Calculated properties

crystal  space group  case  theory  mean electron effective mass [electron masses]
pyrochlore Ge$_{2}$O$_{7}$Tl$_{2}$  -  -  HSE06 with spin-orbit coupling where it matters  0.17
Mg2Zn2InNS4  Pca21  carriers: electrons  HSE06 with spin-orbit coupling where it matters, over all directions  0.30
InGaN2  Pna21  carriers: electrons  HSE06 with spin-orbit coupling where it matters, over all directions  0.15
Cd$_{3}$GeO$_{5}$  P2$_{1}$  carriers: electrons  HSE06 with spin-orbit coupling where it matters  0.25